Computed values

Within GGA-PBEsol, monoclinic (P21/c) Hf0.5Zr0.5O2 with Ga on 6.25% of the cation sites and compensating vacancies on 1.56% of the O sites (clamped to the polar phase's (001) plane at -2% biaxial strain, in its own lowest orientation, one quasi-random Hf15Zr15Ga2O63 cell) (remark: not checked against measurements) is found to have a shortest lattice parameter of the pseudocubic cell of 4.923 Å, an intermediate pseudocubic lattice parameter of 5.131 Å and a largest of the three pseudocubic cell lengths of 5.352 Å.

tetragonal (P42/nmc) HfO2 with In on 6.25% of the cation sites and compensating vacancies on 1.56% of the O sites (clamped to the polar phase's (111) plane at +2% biaxial strain, in its own lowest orientation, one quasi-random Hf30In2O63 cell) was studied in r2SCAN+rVV10 (remark: not checked against measurements; the tetragonal cell is distorted, and is tetragonal only on average), where its shortest lattice parameter of the pseudocubic cell equals 5.079 Å, its intermediate pseudocubic lattice parameter equals 5.102 Å and its largest of the three pseudocubic cell lengths equals 5.218 Å.